DFT results

compound & system & theory & remark & site-projected magnetic moment at the solute, μ_solute [Bohr magnetons] & total magnetization change on defect formation [Bohr magnetons] \\
\hline
osbornite (TiN) & defect pair of manganese on the titanium site and a vacancy on the titanium sublattice, in the lowest form on its migration path & GGA-PBEsol & not checked against measurements & 0.9 & 0.7 \\